Q: What does HSE06 give for a (010)-oriented monoclinic Cs2Tl3Cl5 surface (space group C2/m, No. 12) (9.1 Å thick film)?
A: The average nearest-neighbor distance ⟨d_NN⟩ is 3.071 Å, the film thickness (nucleus to nucleus) is 7.251 Å and the closest atom–atom distance is 2.902 Å.